First-principles data

Crystal  System  Method  Remark  Single-step activation enthalpy at 298 K [kJ mol⁻¹]  one-step entropy of activation (298 K, 1 bar) [J/(mol K)]
gas-phase reaction Al(iPr-amd)Cl2 → AlHCl2 + CH3CH(CH3)NC(CH3)NC(CH3)CH3  iPr-amd: N,N'-diisopropylacetamidinate  PBE0-D3(BJ)  the same calculation in ωB97M-V missed its lab check on main-group barriers; the saddle lies below the separated products; a bond opens before this saddle, over an unknown barrier  179.5  -19